Simulation summary

amorphous HfO2 with 6.7 OH per nm², reaction O-H* + Hf(NMe2)4 → O-Hf(NMe2)3* + HNMe2 (Hf(NMe2)4 = tetrakis(dimethylamido)hafnium) at a full inhibitor layer of pyrrole (bound by pyrrole + OH* → C4H4N* + H2O; 3.3 per nm²), less one molecule per cell,, 1.19 nm² cell / HSE06-D3(BJ)//r2SCAN+rVV10 (remark: not checked against measurements; one patch of a glass that a learned potential made) / reaction energy from the separated reactants to the adsorbed products: -2.50 eV / overall reaction energy, separated reactants to separated products: -1.14 eV
the reaction Al(C2H5)2* + TaF5* → Al(C2H5)2F* + TaF4* on Al-terminated Al3Ta(110) / rev-vdW-DF2 (remark: this method puts whole depositions too far uphill) / ΔE_rxn (species adsorbed separately): -0.78 eV